DFT results

* bare Mo(110), HfCl4 adsorbed on a full inhibitor layer of butanethiol (bound by BuSH → C4H9S* + ½ H2; 5.9 per nm²), less one molecule per cell,, 1.54 nm² cell, gas at 10 Pa: transition-state theory on rev-vdW-DF2//r²SCAN+rVV10 (remark: not checked against measurements; it binds more strongly between the inhibitors; rates may be too high at low temperature; the adsorbed precursor has a lower state, perhaps behind a barrier; with estimated vibrations) log10 of the equilibrium fractional coverage by the intact molecule, ignoring reactions (250 °C) -9.7